Computed values

rev-vdW-DF2 gives the reaction Rh(acac)(cod)* → Rh(CH3C(O)CHC(CH2)O)(cod)* + H* on Rh(211) precovered with 5.6 Al per nm² (1.78 nm² cell, acac: acetylacetonate, cod: 1,5-cyclooctadiene) (remark: this method missed its lab check on clean surfaces' barriers; the clean surface was searched harder than the layer) an energy of the transition state less that on the clean surface, both relative to the gas of 0.44 eV.

PBEsol on rescaled r2SCAN geometries gives a free-standing 1.95 nm thick (100) film of OsAl (Pm-3m) (13 atomic layers, both faces Al-terminated, 300 K, current along [010]) (remark: not checked against measurements) a ballistic conductance per width of 26.1 G₀/nm, a ballistic conductance per cross-sectional area of 1.04 ×10¹⁵ S/m², a ratio to the bulk's ballistic conductance per area of 0.821 and a ratio to the bulk's conductivity (at the same constant relaxation time) of 0.737.

r2SCAN on HSE06 geometries predicts that a lanthanum-on-hafnium substitution adjacent to a titanium-on-hafnium substitution in zircon-type hafnium silicate (charge +1, spin 1, about C1 symmetry, nucleus: O with 1 Si at 1.64 Å and 1 Hf at 2.07 Å, with the most spin) has a quadrupole coupling eQVzz/h of ¹⁷O of -8.32 MHz and a net spin on the atom (in its Voronoi cell) of 0.543 electrons.

RPBE predicts that the Si adatom on Ni/Si-terminated δ-Ni2Si(011) (ideal cut, lowest-energy termination) (remark: not checked against measurements; may depend on the cell's size; this ideal face wouldn't be stable in equilibrium) has an effective formation energy (against the bulk, stoichiometric crystal at 300 °C) of 0.13 eV.

DD-PBE0 on HSE06 geometries gives an osmium-on-aluminum substitution in wurtzite aluminum nitride (P6$_{3}$mc) (charge -2, spin 3/2, about C3v symmetry, nucleus: Os with 4 N at 2.10 to 2.21 Å, part of the defect and with the most spin) (remark: transition-metal guests' couplings missed their lab check; the orbital term is left out, and may be large; the isotropic part lacks core polarization) an axial ¹⁸⁹Os hyperfine coupling b (A∥ = a + 2b) of 10.1 MHz.

rev-vdW-DF2 predicts that an ordered monolayer of the alcohol C4H10O (R-OH → RO* + ½ H2, R = butyl) on unmodified gold (111) (surface density 3.92 molecules per nm², 2 in each cell) (remark: this kind of calculation missed its lab check; without the herringbone reconstruction) has a monolayer thickness (from the uncoated surface's top atom to the molecules', not counting H) of 5.2 Å.

CCSD(T)//ωB97X-D3(BJ) predicts that SiHCl$_{2}$I + HI → SiHClI$_{2}$ + HCl (gas-phase protonolysis) (remark: the same calculation in ωB97M-V missed its lab check on activation energies; its basis overbinds saddles with such heavy atoms, so the barrier is probably too low) has an activation enthalpy at 298 K (from separated reactants, singlet path) of 166.6 kJ/mol.

rev-vdW-DF2//r2SCAN+rVV10 predicts that the removal of one surface atom as TaF5(g) on initially bare cubic TaN(100), after adsorbing 20.8 F per nm² (0.77 nm² cell) (remark: not checked against measurements; a rebuilt layer, which a real surface needn't reach; an upper bound; r2SCAN+rVV10's magnetism here may be an artefact; the slab may be too thin; the starting surface has a lower form) has a removal energy (at the easiest site found, with any ligands taken from the surface) of 2.91 eV.